Calculated properties

Within r2SCAN+rVV10, a surface O atom (bonded to Si, and to Hf of the adsorbate; accepting an H bond from N; 0.1 Å above the adsorbate-free surface's top heavy atom) beside reacted Hf(NEtMe)4 (turned into C12H33HfN4 (with H from the slab, on O)) on β-Si3N4(0001) with 6.0 OH and 6.0 NH per nm² (coverage 0.67 per nm²) (remark: the surface is metastable, as it has a lower form; other products may be lower) is found to have an O–Si bond length of 1.62 Å, an O–Hf(ads) bond length of 2.17 Å and an accepted H-bond length (H···acceptor, N donor) of 1.85 Å.
Within LDA on r2SCAN+rVV10 geometries, a short-circuited Cu(111)/wurtzite ZnO(0001)/Cu(111) capacitor (idealized single-domain stack with sharp interfaces, film of 8 cation planes, its in-plane lattice imposed on cubic close-packed Cu) (remark: the same calculation in r2SCAN+rVV10 missed its lab check; sensitive to the k-mesh; a band edge is near the Fermi level in r2SCAN+rVV10, so carriers may spill into the film; includes any change in the interface's bonding) is found to have a Φ_n(P away from electrode) − Φ_n(P toward electrode) of -0.40 eV.
An O atom (of a hydroxyl; neighbours In at 2.17 Å (which has 5 O), In at 2.32 Å (6 O), In at 2.34 Å (6 O); H at 0.974 Å; 0.97 Å from the defect) at interstitial H (charge +1; as a hydroxyl; nearest metals Zn at 2.4 Å, In at 2.4 Å, In at 2.7 Å, In at 2.8 Å and In at 3.0 Å) in amorphous indium gallium zinc oxide with an atomic ratio of In:Ga:Zn = 4:2:3 was studied in LAK with a full core hole on r2SCAN geometries (remark: such values missed their lab check; a learned potential made the glass), where its change in oxygen K-edge X-ray absorption onset energy from that of the same atom without the defect equals 2.00 eV and its O K-edge XAS centroid shift vs. the same atom in the defect-free structure equals 1.11 eV.
A Si atom (bonded to 1 O at 1.68 Å and 3 Si at 2.39 to 2.49 Å; 1.3 Å from the defect's centre; 0.3 Å into the Si from the Si/SiO2 interface at the channel's upper face) at an O vacancy (charge 0; 0.1 Å into the amorphous SiO2 from the Si/SiO2 interface at the channel's upper face) in a stack of ZrO2/SiO2 on Si(001) was studied in PBEsol ΔSCF on HSE06 geometries (remark: atoms' shifts narrowly missed their lab check; one small model of the interface; the frozen core made Si's shifts 12% too large in test molecules), where its Si 2p BE shift vs. the same atom without the defect equals -0.60 eV, its Si 2p ΔBE, initial-state part (with defect minus without, same atom) equals -0.20 eV and its final-state term of ΔE_B(Si 2p) relative to the same atom in the defect-free model equals -0.40 eV.
Within G0W0@ωB97X-D3(BJ)//ωB97X-D3(BJ), gaseous SiEtF3 (name: ethyltrifluorosilane) is found to have a negative of the energy of occupied level 7 relative to vacuum, counted from the highest, degenerate levels grouped of 16.0 eV, a negative of the energy of occupied level 8 relative to vacuum, counted from the highest, degenerate levels grouped of 16.5 eV, a negative of the energy of occupied level 9 relative to vacuum, counted from the highest, degenerate levels grouped of 16.6 eV, a negative of the energy of occupied level 10 relative to vacuum, counted from the highest, degenerate levels grouped of 16.7 eV, a negative of the energy of occupied level 11 relative to vacuum, counted from the highest, degenerate levels grouped of 17.4 eV and a negative of the energy of occupied level 12 relative to vacuum, counted from the highest, degenerate levels grouped of 18.2 eV.
Within DFT-r2SCAN, the recoil ejection of Cl from the surface of amorphous HfO2 with 6.7 OH per nm², then modified (OH replaced by Cl: 1.7 per nm²) (kick along the outward normal to the Cl atom, which has 2 Cl-Hf bonds to the surface and lies 2.32 Å below the highest atom, 1.19 nm² cell at 0 K) (remark: not checked against measurements; a learned potential made the glass) is found to have an E_removal (neutral Cl to infinite separation, unrelaxed) of 5.76 eV.
Within HSE06 on r2SCAN geometries, an O atom (bonded to 3 Ga; 2.72 Å from the defect) at an O vacancy holding two H (charge 0; as two H on metals; the missing O was bonded to 2 Ga and 1 Zn; nearest metals Ga at 1.7 Å, Zn at 2.6 Å, Ga at 2.6 Å, Ga at 3.1 Å and Ga at 3.1 Å) in amorphous In-Ga-Zn oxide (In:Ga:Zn = 1:2:1) (remark: such values missed their lab check; a learned potential made the glass; includes a lasting rearrangement of the glass) is found to have a C_Q(¹⁷O) of 5.95 MHz.
the elementary step SiCl₃OCH(CH₃)₂* → CH₃CH(CH₃)O* + SiCl₃* over Si/Ti-terminated C54-TiSi₂(131) with lattice axes ordered a < b < c was studied in RPBE//rev-vdW-DF2 (remark: not checked against measurements), where its surface reaction energy ΔE, each adsorbate in its own cell equals -1.91 eV.
Within rev-vdW-DF2, S on one N site 2.1 Å below the TiN(100) surface is found to have a Δz of S from the topmost clean-surface atoms (positive outward) of -2.04 Å, a displacement Δr of S from its nominal lattice site of 0.10 Å, a nearest-neighbor S–Ti distance of 2.23 Å, a Bader net atomic charge Q(S) of -1.23 e and a maximum displacement of the host atoms of 0.36 Å.
Silver incorporated on the hafnium sublattice (Ag_Hf) in HZO (HfZrO₄) in No. 7 (polar orthorhombic phase, Hf and Zr in alternate (001) planes, charge -2, spin 1/2, about C1 symmetry, nucleus: O with 1 Hf at 2.12 Å, 2 Zr at 2.14 to 2.21 Å and 1 Ag at 2.28 Å, 2.28 Å from the atom with the most spin) was studied in DFT-HSE06, where its isotropic hyperfine parameter a for ¹⁷O equals -38.8 MHz, its A_dip(¹⁷O) (A∥ = A_iso + 2A_dip) equals -15.9 MHz, its oxygen-17 quadrupole coupling constant (QCC) equals -0.85 MHz, its η_Q equals 0.85, its Voronoi spin population of the atom equals 0.092 electrons and its s-orbital spin population in the atom's PAW sphere equals 0.005 electrons.
Within DFT-HSE06, oxygen interstitial defect in a-Ga-Zn-O, Ga/Zn = 1/1 (site hosting a peroxide anion at net defect charge 0, cation–O distances 1.93 Å (Ga) and 2.02 Å (Zn) for one atom, 1.96 and 1.96 Å (both Zn) for the other, electron chemical potential at the CBM, ½O₂ reference state) (remark: a learned potential made the glass; not checked against measurements, and a related check on crystals missed; one site in one model; may include the glass's own relaxation) is found to have a defect formation energy, q = 0 of 1.40 eV and a defect formation energy, q = -2 of -1.45 eV.
the product complex (PC) for the ligand exchange SiHF₃(g) + AlH₃(g) → SiH₂F₂(g) + AlH₂F(g) (total electron spin 0) was studied in r2SCAN-D4//ωB97X-D3(BJ) (remark: not checked against measurements), where its relative enthalpy ΔH at 298 K (isolated reactants taken as zero) equals -82.4 kJ mol⁻¹.
An O atom (neighbours Ga at 1.84 Å (which has 4 O), Ga at 1.92 Å (5 O), Ga at 2.01 Å (6 O); 2.8 Å from the defect) at an O vacancy holding one H (charge -1; as H on metal; the missing O was bonded to 3 Ga; nearest metals Ga at 1.9 Å, Ga at 2.1 Å, Ga at 2.2 Å, Ga at 3.2 Å and Ga at 3.3 Å) in amorphous In-Ga oxide (In:Ga = 1:5) was studied in r2SCAN ΔSCF (remark: not checked against measurements; a learned potential made the glass; metals trap two of the electrons, and in HSE06 such forms are almost never as stable as charge +1; without the cell's charged background, about 0.2 eV higher per unit of positive charge), where its O 1s BE shift vs. mean O BE of the defect-free film equals -0.40 eV.
an N vacancy with added H near the interface of Si3N4 on Si(001) (2.1 Å into the amorphous Si3N4 from interface 1) was studied in DFT-HSE06 (remark: one site in one model; a lower state of another sort isn't counted; includes a wider rearrangement of the stack; the defect moves or rebonds away from this site; not checked against measurements), where its hydrogen binding energy relative to the interstitial 4.3 Å inside amorphous Si₃N₄, with the Fermi level at the silicon valence band maximum (positive if bound) equals 1.59 eV and its H binding energy, E_F at the center of the Si band gap, reference interstitial H 4.3 Å into amorphous Si₃N₄, positive when bound equals 2.72 eV.
Within r2SCAN ΔSCF on r2SCAN+rVV10 geometries, an N atom (in NH2; bonded to 2 H, and to 2 W of the surface) of the adsorbed product of the step NH3 → NH2* + H* (NH3 dissociates at a bond to H) on W(110), with half a layer of O in threefold hollows (2×1) (coverage 0.88 per nm²) (remark: not checked against measurements; the product may have lower forms) is found to have a work-function-corrected N 1s binding energy shift vs. N with 3 bonded H neighbours in NH₃ vapour (Φ of the adsorbate-free surface added) of -2.28 eV, an initial-state N 1s binding energy shift (vs. N bound to 3 H in gaseous NH₃, work function of the adsorbate-free surface added) of 1.93 eV and a final-state (FS) term of the N 1s CLS (ref. N bound to 3 H in NH₃ gas, adsorbate-free surface WF added) of -4.21 eV.
Within HSE06 (relaxed in HSE06), F_O in amorphous In-Ga-Zn-O (In:Ga:Zn = 3:1:1) (first shell of the O site before the defect is introduced: Ga at 1.87 Å, In at 2.18, 2.25 and 2.30 Å) (remark: a learned potential made the glass; not checked against measurements; one site in one model) is found to have a Fermi level, counted upwards from the conduction band minimum, at which the ion takes two electrons and parts into a neutral O vacancy and a distant ion (charge +1) of 0.76 eV.
A complex of molybdenum incorporated on the indium sublattice and a fluorine interstitial defect (Mo_In–Fᵢ) in bixbyite indium oxide in No. 206 (charge +1, spin 1/2, on the In site with 6 O at a mean 2.19 Å, about C1 symmetry, nucleus: In with 6 O at 2.11 to 2.27 Å, 3.39 Å from the atom with the most spin) was studied in DFT-HSE06 (remark: the isotropic part lacks core polarization), where its A_iso(¹¹⁵In) equals 107 MHz and its anisotropic ¹¹⁵In hyperfine interaction constant b (A∥ = a + 2b) equals 3.32 MHz.
the 6-cation-layer brookite TiO₂(010) slab in vacuum (planes indexed using lattice constants 9.2, 5.4, 5.1 Å, after adsorption of 2 HF on each face of the 47 Å² cell) was studied in r2SCAN+rVV10 (remark: not checked against measurements; sensitive to the arrangement of H), where its interplanar spacing of cation planes 1 and 2, indexed from the surface with the higher vacuum energy level equals 2.722 Å, its interplanar spacing of cation planes 2 and 3, indexed from the surface with the higher vacuum energy level equals 2.729 Å, its interplanar spacing of cation planes 3 and 4, indexed from the surface with the higher vacuum energy level equals 2.718 Å, its interplanar spacing of cation planes 4 and 5, indexed from the surface with the higher vacuum energy level equals 2.729 Å and its interplanar spacing of cation planes 5 and 6, indexed from the surface with the higher vacuum energy level equals 2.723 Å.
monoclinic ZrO₂ (P21/c) alloyed with Ba and Nb at 6.25% and 12.5% of the metal sites, respectively (relaxed lattice parameters and positions (zero stress), one Zr₂₆Nb₄Ba₂O₆₄ SQS, no configurational averaging) was studied in DFT-r2SCAN (remark: not checked against measurements), where its ε_∞ (mean) equals 5.00.
the aqueous conversion of [Co(C4H3O6)(H2O)3] (octahedral, singlet, ligand bound by 1 alcohol O and 2 carboxyl O, protonated at alcohol O) to [Co(C4H3O6)(H2O)3] (octahedral, quintet, ligand bound by 1 alcohol OH and 2 carboxyl O, protonated at coordinated alcohol O) (ligand, in any protonation state: L-tartrate) was studied in PBE0-D3(BJ)/SMD//B3LYP-D4 with no outer waters (remark: not checked against measurements), where its standard free energy change ΔG° at 25 °C equals 22.8 kJ mol⁻¹.
A molybdenum interstitial defect (Moᵢ) in Ga₃AlP₄ in No. 215 (ordered alloy) was studied in DFT-HSE06, where its shortest Mo–Ga separation, defect charge +2 equals 2.57 Å, its shortest Mo–Al separation, defect charge +1 equals 2.55 Å and its shortest Mo–Ga separation, defect charge 0 equals 2.52 Å.
An O atom (bonded to 3 In and 1 Ga at 1.97 to 2.23 Å) in amorphous In-Ga-O with In:Ga = 2:1 (pristine structure from quench run 8) was studied in LAK on r2SCAN geometries (remark: such values missed their lab check; a learned potential made the glass), where its C_Q(¹⁷O) equals 1.54 MHz.
Within DFT (LDA), vacancy-compensated Sr-doped Pca2₁ Hf₀.₅Zr₀.₅O₂, Sr on 3.12% of cation sites and vacancies on 1.56% of O sites (film orientation (001), biaxial strain -2%, one Zr₁₆Hf₁₅SrO₆₃ SQS, switching path: uniform, polar ↔ spacer layer swap) (remark: the same calculation in r2SCAN+rVV10 missed its lab check; real films switch at far lower fields) is found to have a homogeneous-switching coercive field from the path's steepest slope, forward of 10.4 MV/cm and an intrinsic switching field from the maximum slope of the energy path, backward of 9.0 MV/cm.
Within r2SCAN with semicore states, a Zn atom (bonded to 4 O at 1.95 to 2.08 Å) in amorphous Ga-Zn-O with Ga:Zn = 1:5 (pristine structure from quench run 6) (remark: such values missed their lab check; a learned potential made the glass) is found to have a ⁶⁷Zn quadrupole coupling constant (C_Q) of -11.4 MHz.